PBEsol run on K2TaSnO6 (Fm-3m, cubic) finished: density of states within about 0.4 eV of the Fermi level = 0.501 states/eV per atom
PBEsol run on TiHf2NbO8 (Cmmm, orthorhombic), neutral O vacancy defect (Vac_O) (next to 2 Hf and 1 Nb), cell size N_atoms = 24 finished: density of states within about 0.4 eV of the Fermi level = 0.425 states/eV per atom, spin polarisation near the Fermi level = 41.73 %, net spin moment of the cell = 1.96 μB, largest spin moment on one atom = 0.345 μB
r2SCAN run on In2SbTe (P4/mmm, tetragonal), neutral In vacancy defect (Vac_In) (next to 4 Sb and 2 Te), cell size N_atoms = 32 finished: density of states within about 0.4 eV of the Fermi level = 0.343 states/eV per atom
MS-PBEl run on CaAg4P2 (Cmmm), Si substituting for P, 25% Si finished: density of states within about 0.4 eV of the Fermi level = 0.236 states/eV per atom
HSE12s run on CrGa4 (Im-3m, cubic), neutral Cr vacancy defect (Vac_Cr), cell size N_atoms = 25 finished: density of states within about 0.4 eV of the Fermi level = 0.322 states/eV per atom
LDA run on Ca2LaCu4Si4 (Immm, orthorhombic), neutral Cu vacancy defect (Vac_Cu) (4-fold site), cell size N_atoms = 33 finished: density of states within about 0.4 eV of the Fermi level = 0.467 states/eV per atom
HSE06 run on FeCo3Al2 (P4/mmm, tetragonal), Ni substitutional on Co (Ni_Co) (8-fold site), 1 out of 12 (remark: doubtful: the cells may be in different spin or electronic states, so their differences needn't come from the stated change) finished: density of states within about 0.4 eV of the Fermi level = 0.235 states/eV per atom, spin polarisation near the Fermi level = 12.44 %, net spin moment of the cell = 24.37 μB
LDA run on PdNiGe (P4/nmm, tetragonal), Sb substitutional on Pd (Sb_Pd), 1 out of 8 finished: density of states within about 0.4 eV of the Fermi level = 0.403 states/eV per atom
PBEsol run on Ti3WCu2 (P4/mmm, tetragonal), Pd substitutional on Cu (Pd_Cu), x_Pd = 12.5% finished: density of states within about 0.4 eV of the Fermi level = 1.092 states/eV per atom
rVV10 run on ZrTi2NiSi4 (Pm, monoclinic) (remark: doubtful: the average over energy may be far from the value at the Fermi level itself, and can even change the other way) finished: density of states within about 0.4 eV of the Fermi level = 0.600 states/eV per atom
PBEsol run on HgBiAs (P3m1) finished: density of states within about 0.4 eV of the Fermi level = 0.326 states/eV per atom
mBEEF run on Hf2Nb2Ti3C7 (R-3m, rhombohedral) finished: density of states within about 0.4 eV of the Fermi level = 0.199 states/eV per atom
WC run on ZnMnAsO (P4/nmm, tetragonal), neutral O self-interstitial (O_i), cell size N_atoms = 32 finished: density of states within about 0.4 eV of the Fermi level = 0.391 states/eV per atom, spin polarisation near the Fermi level = 2.15 %, largest spin moment on one atom = 4.152 μB
HSE06 run on Ga2AlN2As (P3m1, trigonal) finished: density of states within about 0.4 eV of the Fermi level = 0.077 states/eV per atom, shear modulus (Hill average) = 63.90 GPa, Young's modulus (Hill average) = 164.9 GPa, elastic constant C11 = 212.9 GPa, elastic constant C12 = 93.72 GPa, elastic constant C13 = 76.13 GPa
rVV10 run on 2H-tantalum diselenide (P63/mmc, hexagonal), Al substitutional on Ta (Al_Ta), 1 out of 8 (remark: doubtful: the cells may differ in a second way, such as a distortion that only some of them made, so their differences needn't come from the stated change) finished: density of states within about 0.4 eV of the Fermi level = 0.597 states/eV per atom
BEEF-vdW run on Y2SbTe (P4/mmm, tetragonal), Ge substitutional on Sb (Ge_Sb), 1 out of 8 finished: density of states within about 0.4 eV of the Fermi level = 0.368 states/eV per atom
HSE06 run on HfNbN2 (P-6m2, hexagonal) finished: density of states within about 0.4 eV of the Fermi level = 0.231 states/eV per atom
r2SCAN run on Nb4Ag3 (P6/mmm) finished: density of states within about 0.4 eV of the Fermi level = 0.910 states/eV per atom
PBEsol run on Ta4RhSn (I422) finished: density of states within about 0.4 eV of the Fermi level = 0.854 states/eV per atom
HISS run on HfCoSi (Pnma, orthorhombic), Al substitutional on Co (Al_Co), x_Al = 12.5% finished: density of states within about 0.4 eV of the Fermi level = 0.362 states/eV per atom
TASK run on CrSi4P4 (P1) finished: density of states within about 0.4 eV of the Fermi level = 0.162 states/eV per atom, largest spin moment on one atom = 2.522 μB
HSE06 run on C15 TiCo2 (Fd-3m), Cr substituting for Co, 6.25% Cr finished: density of states within about 0.4 eV of the Fermi level = 0.814 states/eV per atom
mBEEF run on Sc4Pt2PdCu (R-3m, rhombohedral) finished: density of states within about 0.4 eV of the Fermi level = 0.576 states/eV per atom
HSE06 run on YCoAl5 (P4/mmm), Zn substituting for Al (12-fold site), 1 in 20 (remark: doubtful: the k-mesh, or the interpolation on it, may be too coarse) finished: density of states within about 0.4 eV of the Fermi level = 0.224 states/eV per atom